{"compound": "InGaZnO4 quenched into the amorphous state at 3 K ps⁻¹", "system": "21 non-hydroxyl O atoms (those within 4 Å of the defect) at an O vacancy holding two H (charge +2; as one H on metal and a hydroxyl; the missing O was bonded to 1 In, 1 Ga and 1 Zn; nearest metals In at 2.0 Å, Ga at 2.0 Å, Zn at 2.5 Å, Zn at 2.9 Å and Ga at 2.9 Å)", "method": "r²SCAN", "remark": "not checked against measurements; a learned potential made the glass; without the cell's charged background, about 0.2 eV higher per unit of positive charge", "mean initial-state O 1s binding-energy shift (relative to the same atoms without the defect) [eV]": 0.14}